DFT results

Crystal; Symmetry; System; Method; Remark; Result
SiOCH(CH2N(CH3)2)(CH3)* on Ni-terminated δ-Ni2Si(100) (b < a < c setting); -; -; RPBE//rev-vdW-DF2; the same calculation in rev-vdW-DF2 missed its lab check; formation energy (against CH4(g), NH3(g), H2O(g), SiH4(g) and H2(g)) 4.37 eV
4H-SiC; P63mc; vanadium (V, which isn't a vacancy) on Si's site next to interstitial H, 4H polytype, charge 0, Cs symmetry, local vibrational mode: the highest of 3, mainly a stretch of C-H; DFT (r2SCAN); rough, as the stretch pulls hard on its neighbours; "isotope shift of the harmonic wavenumber (D in place of the defect's H) -761.2 cm-1; harmonic H/D wavenumber ratio (D in place of the defect's H) 1.367; isotope shift of the harmonic wavenumber (¹³C in place of ¹²C at a C 1.11 Å from the defect's H) -7.1 cm-1"
clean GaAs(111)A-2×2; -; neutral Si atom on Ga's site, 1.66 nm² cell; rev-vdW-DF2//r2SCAN+rVV10; r2SCAN+rVV10 missed its lab check; "segregation energy from the fifth atomic layer to the top atomic layer (negative if favourable) -0.17 eV; segregation energy from the fifth atomic layer to the third atomic layer (negative if favourable) -0.17 eV"
L12 ZnPt3; -; DFT-r2SCAN optimised crystal structure; LAK + Boltzmann transport with a constant mean free path; the same calculation in r2SCAN missed its lab check; ordinary weak-field Hall coefficient at 295 K (negative if electron-like) 0.663 ×10⁻¹⁰ m³/C
Si32C16O48H32 model of organosilicate glass (SiCOH) in which one bridge in four is CH2; -; reaction Si-O + H2 → Si-H + H-O of one molecule with one Si-O bond, attack at the Si of one SiO4 unit, 1.62 Å bond picked for low final-state energy, leaving O shared by 2 Si with a bridging angle of 162°; PBE0-D3(BJ) on r2SCAN+rVV10 geometries; "barely checked against measurements; the glass is a bond-switching model; probably about 0.2 eV too low, to judge by coupled cluster on molecules"; "transition-state energy (relative to the free gas and the empty glass) 2.35 eV; activation barrier (from the molecule's lowest state beside the bond) 2.45 eV"
the first transition state in the aqueous cleavage of the Si-Ge bond of SiH3-GeH3 (a cluster model of SiGe) by HF2⁻; -; "3 further explicit waters, etchant at 1 mol/L, associative path; at this point: Si-F forms"; B3LYP-D4/C-PCM; -; "Si-Ge distance (bond to the leaving group) 2.456 Å; magnitude of the imaginary frequency 107 cm-1; Si-F distance (forming bond) 2.126 Å; angle between the forming bond and the bond to the leaving group 180 degrees"
Al2Cu; #140; isolated [100] nanowire with a diameter of 1.48 nm, made, 72 atoms/cell, cell formula Al48Cu24; DFT (r2SCAN); partly reconstructed from the ideal cut; "mean change in bond length on relaxing from the ideal cut -1.0 %; largest distance between nuclei across the wire 14.7 Å"
an isolated pair of neutral In and Ba atoms; -; lowest electronic state found, classical scattering by the repulsive part of the potential, by centre-of-mass energy; scalar-relativistic MP2; not checked against measurements; "momentum-transfer cross section (at 100 eV) 5.95 Å²; momentum-transfer cross section (at 300 eV) 3.73 Å²; momentum-transfer cross section (at 1000 eV) 2.11 Å²; momentum-transfer cross section (at 3000 eV) 1.13 Å²"